CsCl-type HoRh (100)/cubic CaO (100) interface, coincidence cell 2 | r2SCAN+rVV10 (remark: this method failed a lab check: work of separation) | interfacial work of separation 1.59 J/m²
α-W (110)/cubic CaF<sub>2</sub> (111) interface, coincidence cell 3 | r2SCAN+rVV10 (remark: this method failed a lab check: work of separation) | interfacial work of separation 0.545 J/m²
cubic Ca (100)/body-centered cubic Mo (100) interface, coincidence cell 3 | r2SCAN+rVV10 | interfacial work of separation 1.84 J/m² | shortest nearest-neighbor distance across the interface 2.89 Å | junction contact potential -1.16 eV
pyrochlore-type La<sub>2</sub>Zr<sub>2</sub>O<sub>7</sub> (110)/monoclinic PbTi<sub>3</sub>O<sub>7</sub> (100) interface | r2SCAN+rVV10 | interfacial work of separation 1.33 J/m² | shortest nearest-neighbor distance across the interface 1.86 Å | interface dipole potential -0.285 eV